First-principles data

At the DFT-HSE06 level, monoclinic CoSeO3·H2O in P21/c shows a theoretical band gap of the monolayer of 4.74 eV.
At the r2SCAN+rVV10 with HSE06 band edges level, N<sub>S</sub> in 1T-PtS<sub>2</sub> shows a free-to-bound emission linewidth at room temperature (hole capture in charge state -1) of 0.28 eV.
At the r2SCAN with HSE06 band edges level, K<sub>i</sub> in K<sub>2</sub>Zn(H<sub>2</sub>P<sub>2</sub>O<sub>7</sub>)<sub>2</sub>·2H<sub>2</sub>O in P-1 shows an unpaired-spin count for q = +1 of 0.00 and an unpaired-spin count for q = 0 of 1.
According to r2SCAN+rVV10 with HSE06 band edges, S<sub>O</sub> in MoO<sub>3</sub>-II in P2<sub>1</sub>/m (Wyckoff 2e, x = 0.6, y = 0.25, z = 0.18) has a ZPL energy for electron capture by the +4 charge state of 1.81 eV, a reorganization energy for electron capture by the q = +4 defect of 0.18 eV, a mean phonon energy of the q → q − 1 electron-capture transition with q = +4 of 69 meV, a lower bound on the HR factor for electron capture at charge +4 of 2.6, a classical barrier height E<sub>b</sub> for radiationless electron capture at defect charge +4 of 3.65 eV and a free-to-bound emission peak (radiative electron capture, initial q = +4) of 1.63 eV.
At the DFT-HSE06 level, Cl<sub>O</sub> in zircon-type VLuO<sub>4</sub> (remark: further charges may be stable) shows a (+/0) level relative to the valence band maximum of 2.98 eV and a (+/0) level's depth below the conduction band minimum of 1.50 eV.
At the DFT-HSE06 level, a random solid solution of SrMo<sub>0.1</sub>W<sub>0.9</sub>O<sub>4</sub> in I4<sub>1</sub>/a shows a theoretical bandgap energy of 5.6 eV.
At the DFT-HSE06 level, Cl<sub>O</sub> in PrBO<sub>3</sub> in Pnma (Wyckoff site 4c, atomic coordinates 0.1, 0.25, 0.57) (remark: 4f levels left out) shows a (+/-) level relative to the valence band maximum of 4.40 eV and a (+/-) level's depth below the conduction band minimum of 1.94 eV.
At the r2SCAN with HSE06 band edges level, interstitial O in BiPO4 in P21/m (remark: further charges may be stable) shows a (+/0) level relative to the valence band maximum of 0.87 eV, a (+/0) level's depth below the conduction band minimum of 4.42 eV, a (0/2-) level relative to the valence band maximum of 2.32 eV and a (0/2-) level's depth below the conduction band minimum of 2.97 eV.
At the DFT-r2SCAN level, the (100) surface plane of Pb<sub>2</sub>AlZr<sub>5</sub> in I4/mcm (top layer Zr, then Pb) shows a WF of 4.1 eV.
At the DFT-r2SCAN level, the (001) surface plane of Ag<sub>2</sub>B<sub>2</sub>Se<sub>3</sub>S in C2 (top layer Se, then B and, on the other side, top layer Ag, then Se) shows a mean specific surface energy of 0.32 J m-2 and a mean direction-averaged surface stress (tensile positive) of 0.6 N/m.
According to DFT-r2SCAN, a random solid solution of Zr<sub>5</sub>Si<sub>2.25</sub>Ga<sub>0.75</sub> in P6<sub>3</sub>/mcm has an atomic volume of 20 Å^3/atom.
At the DFT-r2SCAN level, the (100) surface of FeOSe in P21/c (ending in Se over Fe) shows a site-projected magnetic moment of the outermost Fe atoms of 3.25 μB.
According to DFT-r2SCAN, the (010) surface plane of AlZnON in Pmc2<sub>1</sub> (top layer Zn, then N) has a displacement of surface zinc atoms away from the middle of the slab of -0.31 Å.
At the DFT-r2SCAN level, AlMnSc in Imma shows a net spin moment of 0.0 μ_B/atom.
At the r2SCAN+rVV10 level, the (021) surface of C2H4LiO5P in P21/c (ending in H over half a plane of H, LiO and 2 O) shows a displacement of surface hydrogen atoms away from the middle of the slab of -0.17 Å.
According to DFT-r2SCAN, the (100) surface of rutile NbO2 in P42/mnm (ending in O over Nb) has a WF of 4.9 eV.
At the DFT-HSE06 level, the (102) surface plane of SnCdAg<sub>2</sub>Se<sub>4</sub> in I-42m (top layer SnCdAg2Se4, then SnCdAg2Se4, from the bulk band edges) shows an electron affinity χ of 5.2 eV.
According to DFT-r2SCAN, the (10-10) surface plane of ScZnAgF<sub>6</sub> in P-31c (top layer a half layer of Ag<sub>2</sub>F<sub>4</sub>, then ZnSc, from the bulk band edges) has an E<sub>vac</sub> − E<sub>VBM</sub> of 6.7 eV.
According to DFT-r2SCAN, the N<sub>O</sub>–Li<sub>i</sub> pair in monoclinic HfO<sub>2</sub> (remark: some electrons of N_O–Li_i(-2) may be the host's own) has a (0/2-) level relative to the valence band maximum of 4.81 eV.
At the DFT-r2SCAN level, the (001) surface plane of Sc<sub>4</sub>GeSe<sub>3</sub> in I4/mmm (top layer Sc, then 2 Se) shows a WF of 2.9 eV.
According to DFT-r2SCAN, a random alloy of Lu0.25Gd0.75TaO4 in P2/c has a mean magnitude of m<sub>s</sub>(Gd) inside atomic spheres of 6.87 μB.
According to r2SCAN with HSE06 band edges, F<sub>O</sub> in CaMg<sub>3</sub>C<sub>4</sub>O<sub>12</sub> in R32 (Wyckoff 9e, x = 0.86, y = 0, z = 0.5) has a free-to-bound emission linewidth at room temperature (hole capture in charge state 0) of 1.12 eV.
According to DFT-r2SCAN, the (001) surface plane of In<sub>2</sub>Pd<sub>8</sub>Se in P4/mmm (top layer a half layer of Se, then 2 Pd) has a WF of 5.2 eV.
According to r2SCAN+rVV10, AmSe2I2 in P-1 has a work function of the layer of 5.95 eV, a net magnetic moment of the monolayer of 5 μB per formula unit, a geometric thickness of one layer (without vdW radii) of 4.44 Å, a bulk interlayer spacing of 6.98 Å and a shortest interlayer contact distance d<sub>min</sub> of 3.67 Å.
At the r2SCAN on a learned potential's paths level, Ba migration by the interstitial mechanism in cubic BaTiO3 in Pm-3m (charge: 2, path: the easiest that leads in all three directions) shows a 3D migration barrier of 0.78 eV.
According to DFT-HSE06, the (001) surface plane of monoclinic Ti<sub>2</sub>La<sub>2</sub>O<sub>7</sub> (top layer O, then O, La, O, O and La, from the bulk band edges) has an E<sub>vac</sub> − E<sub>VBM</sub> of 7.5 eV.
At the DFT-r2SCAN level, the B<sub>C</sub>–C<sub>i</sub> pair in diamond (C) shows a pairing energy ((B<sub>C</sub>-C<sub>i</sub>)<sup>0</sup> formed from B<sub>C</sub><sup>-</sup> + C<sub>i</sub><sup>+</sup>, energy cost of separating the pair) of 1.61 eV, a pairing energy ((B<sub>C</sub>-C<sub>i</sub>)<sup>-</sup> formed from B<sub>C</sub><sup>-</sup> + C<sub>i</sub><sup>0</sup>, energy cost of separating the pair) of 0.36 eV and a pairing energy ((B<sub>C</sub>-C<sub>i</sub>)<sup>2-</sup> formed from B<sub>C</sub><sup>-</sup> + C<sub>i</sub><sup>-</sup>, energy cost of separating the pair) of -0.48 eV.
At the r2SCAN+U level, the (110) surface of NiAl2O4 in P4122 (ending in Al over 2 O) shows a site-projected magnetic moment of the outermost Ni atoms of 1.63 μB.
According to DFT-r2SCAN, the (001) surface of K2SnCl4·H2O in Pnma (ending in half a plane of Cl over H (out of HO), Sn, O (out of HO), H, half a plane of Cl, 2 K, 2 Cl, 2 Cl, 2 K, 2 Cl, H, HO, Sn, Sn, HO, H, 2 Cl and 2 K, from the bulk band edges) has an electron affinity χ of 2.1 eV.
At the PBE0 level, the In<sub>Ga</sub>–S<sub>O</sub> pair in beta-Ga<sub>2</sub>O<sub>3</sub> in C2/m shows a (2+/0) level relative to the valence band maximum of 1.97 eV.
According to DFT-r2SCAN, dilute O<sub>C</sub> in Al<sub>3</sub>Zr<sub>3</sub>C<sub>5</sub> in P6<sub>3</sub>/mmc (remark: with a chemical potential of -0.48 eV for the replaced atom) has a solution energy relative to the elemental solute of -4.20 eV.
According to r2SCAN with HSE06 band edges, F on O's site in ScGeSbO6 in P42nm (site 4c at 0.21 0.21 0.83, in the growth that favours it most) has a defect formation enthalpy with the Fermi energy at midgap of 0.07 eV.